{"compound": "WSi2", "space_group": "I4/mmm", "system": "W on Si's site paired with interstitial Si, lowest such form found", "method": "RPBE + dilute-defect thermodynamics with r2SCAN vibrations", "remark": "not checked against measurements; may not be converged with the cell's size", "log10 of the equilibrium defect concentration per lattice site at 400 °C in the stoichiometric crystal": -61.2, "log₁₀ of the thermal-equilibrium defect concentration per lattice site at 400 °C for an 0.2 at.% Si excess": -71.3, "log₁₀ of the thermal-equilibrium defect concentration per lattice site at 400 °C for an 0.2 at.% W excess": -42.5}